According to r2SCAN, LaGaSi2 (No. 164) has a reflectance (450 nm) of 51 %, a reflectance (550 nm) of 47 %, a reflectance (633 nm) of 50 % and a reflectance (650 nm) of 52 %.
According to r2SCAN, Ba2PdIn2 (No. 12) has a reflectance (450 nm) of 42 %, a reflectance (550 nm) of 48 %, a reflectance (633 nm) of 53 % and a reflectance (650 nm) of 54 %.
At the r2SCAN level, Rh4AuAl5 (No. 123) shows a reflectance (450 nm) of 43 %, a reflectance (550 nm) of 50 %, a reflectance (633 nm) of 59 % and a reflectance (650 nm) of 59 %.
According to r2SCAN, La2MgIn8 (No. 123) has a reflectance (450 nm) of 67 %, a reflectance (550 nm) of 74 %, a reflectance (633 nm) of 74 % and a reflectance (650 nm) of 74 %.
According to r2SCAN, ZrPdCuAl (No. 186) has a reflectance (450 nm) of 51 %, a reflectance (550 nm) of 47 %, a reflectance (633 nm) of 43 % and a reflectance (650 nm) of 42 %.
At the r2SCAN level, V5Mo4Rh (No. 123) shows a reflectance (450 nm) of 57 %, a reflectance (550 nm) of 59 %, a reflectance (633 nm) of 63 % and a reflectance (650 nm) of 64 %.
According to r2SCAN, SrNi3Zn9 (C2/m) has a reflectance (450 nm) of 61 %, a reflectance (550 nm) of 59 %, a reflectance (633 nm) of 59 % and a reflectance (650 nm) of 60 %.
At the r2SCAN level, HfRh5P (No. 123) shows a reflectance (450 nm) of 57 %, a reflectance (550 nm) of 51 %, a reflectance (633 nm) of 49 % and a reflectance (650 nm) of 50 %.
According to r2SCAN, Ca4Pd2Au3 (No. 164) has a reflectance (450 nm) of 47 %, a reflectance (550 nm) of 63 %, a reflectance (633 nm) of 68 % and a reflectance (650 nm) of 69 %.
At the r2SCAN level, Sc6NbIn5 (No. 65) shows a reflectance (450 nm) of 50 %, a reflectance (550 nm) of 52 %, a reflectance (633 nm) of 54 % and a reflectance (650 nm) of 55 %.
According to r2SCAN, ScMg3Pd2 (No. 227) has a reflectance (450 nm) of 58 %, a reflectance (550 nm) of 62 %, a reflectance (633 nm) of 61 % and a reflectance (650 nm) of 61 %.
At the r2SCAN level, Mg4Au2In5 (No. 10) shows a reflectance (450 nm) of 81 %, a reflectance (550 nm) of 82 %, a reflectance (633 nm) of 85 % and a reflectance (650 nm) of 85 %.
According to r2SCAN, PdAu2Zn7 (No. 156) has a reflectance (450 nm) of 68 %, a reflectance (550 nm) of 74 %, a reflectance (633 nm) of 83 % and a reflectance (650 nm) of 85 %.
According to r2SCAN, SrCu2GaSi (No. 44) has a reflectance (450 nm) of 53 %, a reflectance (550 nm) of 54 %, a reflectance (633 nm) of 50 % and a reflectance (650 nm) of 51 %.
At the r2SCAN level, Ti3Cr2Si3 (No. 193) shows a reflectance (450 nm) of 53 %, a reflectance (550 nm) of 54 %, a reflectance (633 nm) of 55 % and a reflectance (650 nm) of 55 %.
At the r2SCAN level, V2In (I4/mmm) shows a reflectance (450 nm) of 55 %, a reflectance (550 nm) of 54 %, a reflectance (633 nm) of 54 % and a reflectance (650 nm) of 54 %.
At the r2SCAN level, RhPdCuIn (F-43m) shows a reflectance (450 nm) of 51 %, a reflectance (550 nm) of 55 %, a reflectance (633 nm) of 57 % and a reflectance (650 nm) of 57 %.
According to r2SCAN+rVV10, Sn3SbTe4 (No. 139) has a reflectance (450 nm) of 75 %, a reflectance (550 nm) of 73 %, a reflectance (633 nm) of 78 % and a reflectance (650 nm) of 77 %.
At the r2SCAN level, SmPtGa (No. 62) shows a reflectance (450 nm) of 44 %, a reflectance (550 nm) of 47 %, a reflectance (633 nm) of 57 % and a reflectance (650 nm) of 57 %.
At the r2SCAN level, Ta13Mo3 (No. 38) shows a reflectance (450 nm) of 49 %, a reflectance (550 nm) of 49 %, a reflectance (633 nm) of 50 % and a reflectance (650 nm) of 51 %.
According to r2SCAN, MgAg2In (No. 225) has a reflectance (450 nm) of 74 %, a reflectance (550 nm) of 66 %, a reflectance (633 nm) of 63 % and a reflectance (650 nm) of 62 %.
At the r2SCAN level, Ni10GaB3 (Fm-3m) shows a reflectance (450 nm) of 46 %, a reflectance (550 nm) of 56 %, a reflectance (633 nm) of 58 % and a reflectance (650 nm) of 58 %.
According to r2SCAN, BaPt4Sn12 (No. 204) has a reflectance (450 nm) of 57 %, a reflectance (550 nm) of 56 %, a reflectance (633 nm) of 50 % and a reflectance (650 nm) of 50 %.
According to r2SCAN+U, LaMnO3 (No. 221) has a reflectance (450 nm) of 6 %, a reflectance (550 nm) of 14 %, a reflectance (633 nm) of 21 % and a reflectance (650 nm) of 22 %.
According to r2SCAN+U, Sr3Mn2RuO9 (No. 164) has a reflectance (450 nm) of 24 %, a reflectance (550 nm) of 23 %, a reflectance (633 nm) of 22 % and a reflectance (650 nm) of 22 %.
According to r2SCAN, Sc5Zr3N8 (R-3m) has a reflectance (450 nm) of 17 %, a reflectance (550 nm) of 1 %, a reflectance (633 nm) of 67 % and a reflectance (650 nm) of 74 %.
At the r2SCAN level, L12 MgAg3 (No. 221) shows a reflectance (450 nm) of 56 %, a reflectance (550 nm) of 88 %, a reflectance (633 nm) of 96 % and a reflectance (650 nm) of 96 %.
At the r2SCAN level, NiCu3 (Imm2) shows a reflectance (450 nm) of 60 %, a reflectance (550 nm) of 64 %, a reflectance (633 nm) of 66 % and a reflectance (650 nm) of 67 %.
At the r2SCAN level, MgZrAu2Ga2 (No. 187) shows a reflectance (450 nm) of 49 %, a reflectance (550 nm) of 44 %, a reflectance (633 nm) of 49 % and a reflectance (650 nm) of 50 %.
According to r2SCAN+rVV10, ReCl6 (R-3) has a reflectance (450 nm) of 34 %, a reflectance (550 nm) of 39 %, a reflectance (633 nm) of 34 % and a reflectance (650 nm) of 33 %.
According to r2SCAN, CaPtAl2 (No. 63) has a reflectance (450 nm) of 46 %, a reflectance (550 nm) of 45 %, a reflectance (633 nm) of 55 % and a reflectance (650 nm) of 56 %.
At the r2SCAN+rVV10 level, Sn3Se3S (No. 63) shows a reflectance (450 nm) of 50 %, a reflectance (550 nm) of 44 %, a reflectance (633 nm) of 41 % and a reflectance (650 nm) of 41 %.